CrPt5 in Pm by optB86b-vdW -> DOS near EF (about ±0.4 eV) 1.270 states/eV per atom, maximum atom-resolved spin moment 2.501 μB
CoRuFe16 in C2/m by HSE06 hybrid DFT -> DOS near EF (about ±0.4 eV) 0.904 states/eV per atom
PdRuF6 in P3 by optPBE-vdW (remark: doubtful: a missing or small moment may come from starting with too little spin, or none) -> DOS near EF (about ±0.4 eV) 0.655 states/eV per atom, spin polarisation near the Fermi level -22.27 %, maximum atom-resolved spin moment 1.230 μB
PtNiGe2 in Pm, -2.4% biaxial strain in the (100) plane by r2SCAN meta-GGA -> DOS near EF (about ±0.4 eV) 0.322 states/eV per atom, strain energy per atom 13.71 meV per atom, ⟨σ∥⟩ (tension positive) -5.991 GPa
La6GdSe8 in Fm-3m, -2.4% biaxial strain in the (001) plane by DFT (PBEsol) -> DOS near EF (about ±0.4 eV) 0.782 states/eV per atom, spin polarisation near the Fermi level -38.64 %, maximum atom-resolved spin moment 6.884 μB, strain energy per atom 19.50 meV per atom, ⟨σ∥⟩ (tension positive) -4.859 GPa
La3Ir7Pd2 in R-3m by PBEsol+SOC -> DOS near EF (about ±0.4 eV) 0.848 states/eV per atom
Sr4WSnO8 in P4/mmm by EV93 -> DOS near EF (about ±0.4 eV) 0.190 states/eV per atom
GeSi4C2 in R3m, +1% biaxial strain in the (0001) plane by GFN1-xTB (tight binding) -> DOS near EF (about ±0.4 eV) 0.160 states/eV per atom
TiWPd2Si2 in P21/m, on the lattice of TiWNi2Si2 by DFT-LDA -> DOS near EF (about ±0.4 eV) 0.552 states/eV per atom
ZrTaMo2S8 in Pmm2, +2% biaxial strain in the (010) plane by HSE06 hybrid DFT -> DOS near EF (about ±0.4 eV) 0.273 states/eV per atom
Ir4Rh2NiAl7 in C2/m by r2SCAN meta-GGA -> DOS near EF (about ±0.4 eV) 0.340 states/eV per atom
ZrMn2Pd9 in P4/mmm, +1.2% uniaxial strain along [100] by r2SCAN meta-GGA -> DOS near EF (about ±0.4 eV) 0.627 states/eV per atom, spin polarisation near the Fermi level -9.25 %, maximum atom-resolved spin moment 4.202 μB
MnCd2Bi3S6 in C2/m by AM05 (remark: not the ground state) -> DOS near EF (about ±0.4 eV) 0.457 states/eV per atom, spin polarisation near the Fermi level 0.41 %, maximum atom-resolved spin moment 2.768 μB
TaNb2MoCo8 in P3m1 by HSE06 hybrid DFT -> DOS near EF (about ±0.4 eV) 0.485 states/eV per atom, spin polarisation near the Fermi level -6.02 %, maximum atom-resolved spin moment 2.223 μB
C14H8CuP6O2 in P-1, at 3 GPa by HSE06+D3(BJ) -> DOS near EF (about ±0.4 eV) 0.073 states/eV per atom
USSe in Pnma, +1% uniaxial strain along [100] by DFT (PBEsol) -> DOS near EF (about ±0.4 eV) 1.929 states/eV per atom, spin polarisation near the Fermi level 91.88 %, maximum atom-resolved spin moment 1.793 μB, strain energy per atom 0.703 meV per atom, uniaxial stress (tension positive) 0.974 GPa